crystal & symmetry & system & functional & remark & oxygen-17 hyperfine interaction tensor eigenvalue closest to zero [MHz] & intermediate-magnitude principal value of the ¹⁷O hyperfine tensor [MHz] & ¹⁷O HFC principal value A$_{ii}$ (greatest in magnitude) [MHz] & core contribution to the ¹⁷O Fermi contact term [MHz] \\
\hline
α-quartz SiO$_2$ & P3$_2$21 & Cu–C complex ($\mathrm{Cu_{i}}$–$\mathrm{C_{Si}}$), charge 0, spin 1/2, about C2 symmetry, nucleus: O with 1 Si at 1.58 Å and 1 Cu at 1.78 Å, 1.78 Å from the atom with the most spin, mean of 2 alike & HSE06 & - & -18.3 & -19.1 & -57.6 & 9.86 \\
corundum (Al$_2$O$_3$) & - & La at the Al position, charge +2, spin 1, about C1 symmetry, nucleus: O with 3 Al at 1.87 to 1.95 Å, 1 O at 2.12 Å and 1 La at 2.22 Å, 2.12 Å from the atom with the most spin & HSE06 & - & -7.49 & -7.93 & -91.5 & 23.5 \\
InGaZnO$_4$ (indium gallium zinc oxide) & P2/m & N–Li complex ($\mathrm{N_{O}}$–$\mathrm{Li_{Zn}}$), Ga and Zn ordered in rows, charge +3, spin 1/2, on the O site with 2 Ga and 2 Zn at a mean 1.99 Å, about C1 symmetry, nucleus: O with 1 N at 1.32 Å and 2 In at 2.22 to 2.46 Å, 1.32 Å from the atom with the most spin & HSE06 & - & 11.9 & 14.5 & -92.7 & 27.6 \\
Si2N2O & Cmc21 & B on Si's site next to interstitial H, charge -1, spin 1/2, about C1 symmetry, nucleus: O with 2 Si at 1.62 Å, 2.49 Å from the atom with the most spin & HSE06 & this charge is never the stable one & -10.4 & -10.5 & -19.8 & 2.05 \\
monoclinic ZrO2 & P21/c & Cu on Zr's site, charge +2, spin 3/2, about C1 symmetry, nucleus: O with 3 Zr at 2.19 to 2.27 Å, 6.23 Å from the atom with the most spin & HSE06 & a lower, rearranged state exists; the ground state is unsure & 25.3 & 25.4 & -96.6 & 34.6 \\
monoclinic HfO2 & P21/c & C on O's site next to interstitial H, charge 0, spin 1/2, on the O site with 3 Hf at a mean 2.08 Å, about C1 symmetry, nucleus: O with 4 Hf at 2.15 to 2.26 Å, 2.86 Å from the atom with the most spin & HSE06 & this charge is never the stable one & -9.11 & -9.13 & -22.8 & 3.44 \\
beta-Ga$_2$O$_3$ & - & H–Fe complex ($\mathrm{H_{i}}$–$\mathrm{Fe_{Ga}}$), charge +1, spin 5/2, on the Ga site with 6 O at a mean 2.00 Å, about Cs symmetry, nucleus: O with 2 Ga at 1.84 to 1.96 Å and 1 Fe at 1.92 Å, 1.92 Å from the atom with the most spin, mean of 2 alike & HSE06 & - & -9.37 & -13.6 & -18.0 & 4.18 \\
α-quartz GeO$_2$ & P3$_1$21 & vacancy–vacancy complex ($\mathrm{Va_{O}}$–$\mathrm{Va_{O}}$), charge +1, spin 1/2, about C1 symmetry, nucleus: O with 2 Ge at 1.73 to 1.77 Å, 3.55 Å from the atom with the most spin & HSE06 & this charge is never the stable one & -15.3 & -15.5 & -26.6 & 2.49 \\
B4 ZnO & - & Ag at the Zn position, charge 0, spin 1/2, about C3v symmetry, nucleus: O with 3 Zn at 2.00 Å and 1 Ag at 2.08 Å, 2.08 Å from the atom with the most spin & HSE06 & - & -5.92 & -5.92 & -161 & 44.6 \\
rutile SnO2 & P42/mnm & N on O's site, charge +2, spin 1/2, about C1 symmetry, nucleus: O with 1 N at 1.40 Å and 3 Sn at 2.20 to 2.44 Å, 1.4 Å from the atom with the most spin & HSE06 & this charge is never the stable one & 8.26 & 11.7 & -50.2 & 13.4 \\
rutile (TiO$_2$) & - & Cu at the Ti position, charge +2, spin 5/2, about C1 symmetry, nucleus: O with 2 Ti at 1.89 to 1.99 Å and 1 Cu at 1.96 Å, 1.96 Å from the atom with the most spin, mean of 2 alike & HSE06 & a lower, rearranged state exists & -10.5 & -11.5 & -25.0 & 4.62 \\
MgO (magnesium oxide) & Fm$\bar{3}$m & H–vacancy complex ($\mathrm{H_{i}}$–$\mathrm{Va_{Mg}}$), charge +1, spin 1, about Cs symmetry, nucleus: O with 6 Mg at 2.08 to 2.14 Å, 2.94 Å from the atom with the most spin, mean of 4 alike & HSE06 & HSE06, which gave the structure, may spread the hole too far & 1.55 & 1.58 & -6.12 & 2.04 \\
cubic In$_2$O$_3$ & - & N–F complex ($\mathrm{N_{O}}$–$\mathrm{F_{O}}$), charge +1, spin 1/2, about C1 symmetry, nucleus: O with 4 In at 2.11 to 2.26 Å, 2.91 Å from the atom with the most spin & HSE06 & - & -0.35 & -1.00 & -21.9 & 5.63 \\